MACE-MPA-0 (machine-learned potential) gives neutral Ru on the W site (Ru_W) (site 1 of 3) in W₃MoRu₁₂ in Pmm2 (32-site supercell, all Δμ = 0 relative to the elemental phases) an energy of formation of 0.4 eV.
optB86b-vdW gives a V₂WSi₆(001) slab in C222 (19.1 Å thick film) a workfunction of 4.3 eV.
PBEsol gives a (110) slab of linzhiite (iron disilicide) (7.6 Å thick film) a calculated E_gap of 0.0 eV. Measurements on bulk FeSi2 (orthorhombic β, Cmce) find a band gap of 0.85 eV (298 K, direct).
HSE12 predicts that the (11-20) surface of Ga2Al2NP3 in P3m1 (3.7 Å film) has a conduction band minimum below the vacuum level of 3.1 eV.
r2SCAN predicts that a film, in (110) orientation, of LaY₃In₂ (~9 Å thick ({10-10} of the parent hexagonal lattice)) has a workfunction of 3.4 eV.
PBEsol gives the (010) surface of AgCuNiSn in Ama2 (8.9 Å film) a workfunction of 4.5 eV.
SevenNet-0 (machine-learned potential) gives PdGaO₂ in P6₃/mmc an E_f of -1.2 eV atom⁻¹.
r²SCAN+D3(BJ) gives palladium phosphide sulfide (PdPS) in Pbcn a V/N of 18 Å³/atom.
PBEsol predicts that a LaPd₅Al₂(100) slab in I4/mmm (6.2 Å thick film) has a specific surface energy of 1.5 J m-2.
HSE06 predicts that a Cd₂ZnSeTe₂(100) slab in I-4m2 (4.4 Å thick film) has a calculated minimum vertical band gap of 2.614 eV.
PBEsol gives CsCuZnSe₂ in Cmme a bulk modulus K of 23 GPa.
BEEF-vdW predicts that a LaYAgCu(110) slab in P4mm (10.0 Å thick film) (remark: doubtful: it includes the strain energy of another functional's geometry) has a specific surface energy of 0.9 J m-2.
r2SCAN gives a neutral In-on-Ga antisite (site 3 of 5) in In2Ga5AlP8 in P3m1 (48-atom cell, from the pure elements) an energy of formation of 0.3 eV.
HSE06 gives a film, in (10-10) orientation, of Ti₂ZnN (~13 Å thick, outermost Ti replaced by Hf) a density of states within about 0.2 eV of the Fermi energy of 0.378 states/eV per atom.
HSE06 predicts that a Ca₂PtO₄(100) slab in Pbam (5.7 Å thick film) has a mean nearest-neighbour distance of 2.056 angstrom, a vertical distance between the film's topmost and bottommost nuclei of 4.850 angstrom and a smallest interatomic separation of 1.986 angstrom.
HSE06 predicts that the (110) surface of RhCo4Ga5 in P4/mmm (8.2 Å film) has a calculated E_gap of 0.0 eV.
HSE06 predicts that titanium(II) telluride (TiTe) in Pnma has a calculated E_gap of 0.0 eV.
PBEsol gives a W substitutional on Mo (W_Mo) (site 3 of 3) in Mo₃Rh₅ in Amm2 (1 out of 12) an energy of substitution of 0.0 eV.
PET-OMAD-S (machine-learned potential) predicts that a Pb substitutional on Al (Pb_Al) (next to 6 Al, 2 Cu and 6 Ru) in Ru₅CuAl₆ in C2/m (1 out of 12) has an energy of substitution of 3.1 eV.
HSE06 predicts that FeIr₂Pt in I-4m2 has a density of states within about 0.2 eV of the Fermi energy of 0.394 states/eV per atom, a spin polarization near the Fermi level of -4.86 % and a maximum atom-resolved spin moment of 3.604 μB.
PBEsol predicts that Ir₅ZnAl₄ in P4/mmm has a density of states within about 0.2 eV of the Fermi energy of 0.135 states/eV per atom, a Hill shear modulus of 132.3 GPa, a polycrystalline Young's modulus (Hill) of 336.4 GPa, an elastic constant C11 of 412.2 GPa, an elastic constant C12 of 162.5 GPa and an elastic constant C13 of 164.7 GPa.
PET-MAD-S 1.6 (machine-learned potential) gives a neutral Mg vacancy in MgY4AuZn2 in R-3m (32-atom cell, from the pure elements) an energy of formation of 0.9 eV.
DD-RSH-CAM gives a Sb substitutional on N (Sb_N) (site 3 of 4) in Ga₃N₂P in Cm (1 out of 12) a calculated widest DOS gap near the Fermi level E_F of 0.834 eV and a calculated energy gap between occupied and unoccupied states of 0.834 eV.
vdW-DF3-opt1 gives Sc₄InAl₂N₇ in R-3m (remark: doubtful: it includes the strain energy of another functional's geometry) an E_f of -1.6 eV atom⁻¹.